Sc6Ni5Zn in Cmmm; r2SCAN; L* value: 65; CIELAB red-green coordinate a*: 3; colour coordinate b*: -6; CIELAB chroma: 7
Ag2Mg3Pt in P-3m1, #164; r2SCAN; L* value: 88; CIELAB red-green coordinate a*: 1; colour coordinate b*: 2; CIELAB chroma: 2
Ag4Ba2Sb3Sn in P-4m2, #115; r²SCAN+rVV10; L* value: 68; CIELAB red-green coordinate a*: -2; colour coordinate b*: -5; CIELAB chroma: 6
CuGa4La2Ni3 in P-4m2, #115; r2SCAN; L* value: 78; CIELAB red-green coordinate a*: 5; colour coordinate b*: 6; CIELAB chroma: 7
InMg5Pt4 in P4/mmm, #123; r2SCAN; L* value: 87; CIELAB red-green coordinate a*: 0.00; colour coordinate b*: 5; CIELAB chroma: 5
La4Sn in Imma, #74; r2SCAN; L* value: 83; CIELAB red-green coordinate a*: 0.00; colour coordinate b*: 3; CIELAB chroma: 3
L12 Rh3Ti; r2SCAN; L* value: 84; CIELAB red-green coordinate a*: 4; colour coordinate b*: -5; CIELAB chroma: 6
CoNi2PdN in P4/mmm; r2SCAN; L* value: 76; CIELAB red-green coordinate a*: 1; colour coordinate b*: 9; CIELAB chroma: 10
Cr2Ni9Sb in P4/mmm, #123; r2SCAN; L* value: 84; CIELAB red-green coordinate a*: -1; colour coordinate b*: 4; CIELAB chroma: 4
Ba2Ni5Zn12 in R-3m, #166; r2SCAN; L* value: 78; CIELAB red-green coordinate a*: 1; colour coordinate b*: 1; CIELAB chroma: 1
Au2RhZr in P4/nmm, #129; r2SCAN; L* value: 77; CIELAB red-green coordinate a*: -5; colour coordinate b*: -1; CIELAB chroma: 5
NiP2SrTi in I-4m2, #119; r2SCAN; L* value: 71; CIELAB red-green coordinate a*: -4; colour coordinate b*: 6; CIELAB chroma: 7